Calculated properties

- Ba<sub>3</sub>Sc<sub>2</sub>WO<sub>9</sub> (#164), conduction-band electrons: HSE06 with spin–orbit coupling S (600 K, doping 1e+18 cm⁻³) -725 uV/K, S (600 K, doping 1e+19 cm⁻³) -528 uV/K, S (600 K, doping 1e+20 cm⁻³) -336 uV/K, S (600 K, doping 1e+21 cm⁻³) -155 uV/K
- LaAlO<sub>3</sub> (#140): r2SCAN (remark: has imaginary modes) maximum imaginary frequency in the phonon spectrum (given as negative) -29 cm^-1, phonon cut-off frequency ν<sub>max</sub> 769 cm^-1